DFT results

We ran scalar-relativistic MP2 on an isolated pair of neutral Fe and Ge atoms (lowest electronic state found, relative to the separate atoms) (remark: not checked against measurements; less sure, as one determinant describes the pair poorly) and found that its potential energy of interaction with the atoms 1.1 Å apart is 58.17 eV, its potential energy of interaction with the atoms 1.2 Å apart is 35.37 eV, its potential energy of interaction with the atoms 1.5 Å apart is 8.934 eV and its potential energy of interaction with the atoms 1.6 Å apart is 5.064 eV.